Calculations on the reaction O-H* + Si(NMe2)4 → O-Si(NMe2)3* + HNMe2 (first ligand exchange) on hydroxylated α-Al₂O₃(0001) slab carrying 15.3 bridging OH groups per square nanometre (in-plane supercell area of 1.37 nm²) with r²SCAN+rVV10 yield a Hirshfeld charge Q_Hirsh (reacting H, TS) of 0.09 e, a Hirshfeld charge Q_Hirsh (reacting Si, TS) of 0.53 e, a Hirshfeld charge Q_Hirsh (reacting N, TS) of -0.05 e, a highest occupied orbital energy E_HOMO of the reacted slab (vacuum level at zero, any gaseous product desorbed) of -4.61 eV and a lowest unoccupied orbital energy of the slab on the vacuum scale after the step, once any gaseous product has left of -0.64 eV.